Task: estimate the r2SCAN result for CoLaSi₂ (Cmcm).
Answer: B_0 106 GPa

Q: What does r2SCAN give for Be₃Co (Fm3̄m)?
A: The B_0 is 155 GPa.

Task: estimate the r2SCAN result for Ba2CaY2C3 (P63/mmc).
Answer: net spin moment 0.00 μ_B/atom

Task: estimate the r²SCAN+rVV10 result for SnZn₄O₅ (Pca2₁).
Answer: energy relative to competing phases 15 meV per atom

Q: What does r²SCAN+rVV10 give for BeP (P4₂/mnm)?
A: The volume is 14.3 A^3/atom.

Task: estimate the r2SCAN result for Fe2OsAl (Imma).
Answer: shear modulus μ 99 GPa and Young modulus 256 GPa

Q: What does r²SCAN+U give for HfTi2O5 (P21)?
A: The volume is 12.8 A^3/atom.

Q: What does r2SCAN give for Ni₇Ba₁₂Na₂O₂₇ (P321) (remark: the magnetic order is undecided)?
A: The net spin moment is 0.08 μ_B/atom.

Task: estimate the r2SCAN result for Ga₂Fe₂Ge₃ (I4/mmm).
Answer: net spin moment 0.00 μ_B/atom

Task: estimate the r2SCAN result for AlBe₉Fe₆Nb₃Sc₅ (R3m).
Answer: formation energy from the elements -0.10 eV per atom

Q: What does r²SCAN+U give for Ni2TiSiO6 (Pm)?
A: The theoretical band gap E_g is 2.61 eV.

Task: estimate the r2SCAN result for TaInO₂ (Pmm2).
Answer: formation energy from the elements -2.11 eV per atom

Task: estimate the HSE06 result for BaSe₂S (P4̄2₁m).
Answer: theoretical band gap E_g 1.92 eV

Task: estimate the r²SCAN+rVV10 result for CuNi₃Ge₃Si (Pm).
Answer: volume 13.2 A^3/atom

Q: What does r²SCAN+U give for VGa₂Fe₂O₈ (Cm)?
A: The highest magnetic moment on any atom is 3.95 Bohr magnetons, the magnetization is 0.00 T and the min(E_non-FM) − E_FM is -101 meV per magnetic atom.

Q: What does r²SCAN+DMFT at 600 K, paramagnetic give for Ni₃Ca₆LiO₁₂ (R32) (double counting: following, kelvin: 600) (remark: probably too wide)?
A: The theoretical paramagnetic-phase band gap from dynamical mean-field theory is 1.8 eV.

Q: What does r2SCAN give for V₄Ti₄N₇ (0 0 1) (I4/mmm)?
A: The E_surf is 1.54 J/m².

Q: What does G0W0 from HSE06 with spin-orbit coupling give for ordered Sn₀.₇₅Ge₀.₂₅ (Pmma) (start: HSE06)?
A: The E_inv (G0W0, negative for inverted bands) is -0.92 eV.

Task: estimate the r2SCAN result for NiP (Cmc2₁).
Answer: formation energy from the elements -0.44 eV per atom

Q: What does r2SCAN give for SiBr (P-3m1)?
A: The B_0 is 22 GPa.

Q: What does r²SCAN+rVV10 give for SnPdFeGeS₄ (P1̄)?
A: The volumetric mass density is 4.94 g/cm³, the energy relative to competing phases is 249 meV per atom, the cohesive energy per atom is 3.94 eV per atom and the DOS at E_F is 0.23 per eV per atom.

Q: What does r2SCAN give for MnSr₃O₄ (Pmmm) (remark: the magnetic order is undecided)?
A: The net spin moment is 0.00 μ_B/atom.

Task: estimate the r²SCAN+U result for RuTlO₄ (P1̄).
Answer: volume 12.3 A^3/atom

Q: What does r²SCAN+U+rVV10 give for WCuO₃F₂ (P2₁/m)?
A: The B_0 is 92 GPa.

Q: What does r²SCAN+rVV10 give for UAu₂Te₆ (C2/m)?
A: The volume is 30.3 A^3/atom.

Q: What does r2SCAN give for CoMn₃ (3 1 0) (P4₂/mnm)?
A: The electron work function is 4.03 eV.

Task: estimate the r²SCAN+U result for Fe21Ti9O40 (P1).
Answer: B_0 175 GPa

Q: What does r2SCAN give for InCoV₄CaSi (Cmcm)?
A: The net spin moment is 0.04 μ_B/atom.

Q: What does PBEsol give for Fe5Pt3 (Cmmm)?
A: The net spin moment is 1.84 μ_B/atom.

Task: estimate the r²SCAN+rVV10 result for PdNi₃Sb₃ (P6₃/mmc).
Answer: theoretical band gap E_g 0.00 eV

Task: estimate the r²SCAN+rVV10 result for rock-salt ZrS (Fm3̄m).
Answer: volumetric mass density 5.79 g/cm³, cohesive energy per atom 6.14 eV per atom and DOS at E_F 0.648 per eV per atom

Task: estimate the r²SCAN+rVV10 result for Bi₈Rh₃Co (P1).
Answer: B_0 96 GPa